Compound; Space group; Case; Theory; Remark; Surface energy [J/m2]
orthorhombic Pb5Se2Te3(100) surface; Immm; 6.7 Å thick layer; r²SCAN; doubtful: the cells may differ in a second way, such as a distortion that only some of them made, so their differences needn't come from the stated change; 0.43
MgBiO3; R-3; (11-20) surface, 8.4 Å film; r2SCAN+D3(BJ)-ATM; -; 1.03
rhombohedral Ca4Se3(10-11) surface; R-3m; 7.1 Å thick layer; PBEsol; -; 0.94
TaMoO4; Cmmm; (100) surface, 10.4 Å film; HISS; doubtful: it includes the strain energy of another functional's geometry; 0.82
CaTaN2; R-3m; (10-10) surface, 4.5 Å film; PBEsol; -; 2.74
tetragonal NiAu4Cu5(110) surface; P4/mmm; 6.2 Å thick layer; PBEsol; -; 1.58
rhombohedral polonium(10-10) surface; -; 12.4 Å thick layer; HSE06; doubtful: it includes the strain energy of another functional's geometry; 0.18
rhombohedral MgScPd4Sn2(11-20) surface; R-3m; 11.4 Å thick layer; r2SCAN+SOC; doubtful: it includes the strain energy of another functional's geometry; 1.08
iron metagermanate clinopyroxene(001) surface; C2/c; 7.5 Å thick layer; r²SCAN; doubtful: the run may have ended in a false, metastable or unconverged electronic or spin state; 1.29
hexagonal Hf3RhAu2Al3(10-10) surface; P-62m; 17.3 Å thick layer; PET-MAD-S 1.6 (machine-learned potential); -; 2.09
tetragonal FeCoNi3(100) surface; I4mm; 3.7 Å thick layer; r²SCAN; -; 2.49
rhombohedral SrMnF6(11-20) surface; R-3m; 10.7 Å thick layer; r²SCAN; -; 0.27
LaO2; Immm; (100) surface, 11.1 Å film; r2SCAN+rVV10; -; 1.42
WCo3; I4/mmm; (100) surface, 3.6 Å film; PBEsol; -; 3.38
tetragonal MgIr4(110) surface; I4/m; 8.6 Å thick layer; HSEsol; doubtful: it includes the strain energy of another functional's geometry; 3.60
rhombohedral Ti3Rh4Au(10-10) surface; R-3m; 3.8 Å thick layer; r²SCAN; -; 2.09
tetragonal Tl2HgGeTe4(001) surface; I-42m; 10.5 Å thick layer; HISS+SOC; doubtful: it includes the strain energy of another functional's geometry; 0.54
orthorhombic SrPd2Sb(010) surface; Pnma; 10.6 Å thick layer; r2SCAN+SOC; doubtful: it includes the strain energy of another functional's geometry; 1.03
Rb2AgCl7; C2/m; (010) surface, 13.7 Å film; PET-OMAD-S (machine-learned potential); -; 0.10
Cu3Nb2O8; P-1; (010) surface, 4.8 Å film; r²SCAN; not the ground state; 1.39
rhombohedral Zr2InN(11-20) surface; R-3m; 4.9 Å thick layer; r²SCAN; -; 1.64
Cs2KIrH6; Fm-3m; (110) surface, 6.2 Å film; HSE06; -; 0.28
L10 FeNi(110) surface; -; 3.5 Å thick layer; SevenNet-0 (machine-learned potential); -; 1.82
cubic Pd2AgSb(110) surface; Fm-3m; 11.4 Å thick layer; WC; doubtful: it includes the strain energy of another functional's geometry; 0.97
orthorhombic Sc6FeZn5(001) surface; Immm; 6.9 Å thick layer; PBEsol; -; 1.44
trigonal PtSeTe(11-20) surface; P3m1; 7.9 Å thick layer; PBEsol; -; 1.00
rhombohedral Pd3NiSb8(0001) surface; R-3; 11.1 Å thick layer; LDA; doubtful: it includes the strain energy of another functional's geometry; 1.10
tetragonal Mn2Co(001) surface; I41/amd; 20.8 Å thick layer; PBEsol; "not the ground state; doubtful"; 3.02
monoclinic Si2CGe(010) surface; C2/m; 5.3 Å thick layer; PBEsol; -; 0.91
tetragonal RbCaCl3 (rubidium calcium chloride); P4/mbm; (100) surface plane, 3.7 Å thick layer; r²SCAN; -; 0.31
monoclinic Ga3NPSb(010) surface; Cm; 7.5 Å thick layer; r2SCAN+SOC; doubtful: it includes the strain energy of another functional's geometry; 0.48
orthorhombic Zr2MoSi6(001) surface; C222; 6.7 Å thick layer; LDA; doubtful: it includes the strain energy of another functional's geometry; 2.04